DFT results

Within DFT (r2SCAN), an O–H defect pair (O$_{N}$–H$_{i}$) in cubic B1 N1 (F$\bar{4}$3m, #216) (charge 0, C3v symmetry, atom: the defect's H, with 1 B as neighbours) is found to have an on-site force constant (stiffest axis, with all other atoms held) of 33.2 eV/Å², an on-site force constant (middle axis, with all other atoms held) of 12.8 eV/Å², an on-site force constant (softest axis, with all other atoms held) of 12.7 eV/Å² and a harmonic zero-point energy with H less that with D of 119 meV.

Within DFT (r2SCAN), an As–P defect pair (AsSi–PSi) in 4H-SiC (4H polytype, charge 0, Cs symmetry, atom: the defect's P, with 4 C as neighbours) (remark: the structure may be metastable in r2SCAN) is found to have an on-site force constant (stiffest axis, with all other atoms held) of 41.6 eV/Å², an on-site force constant (middle axis, with all other atoms held) of 30.7 eV/Å² and an on-site force constant (softest axis, with all other atoms held) of 20.3 eV/Å².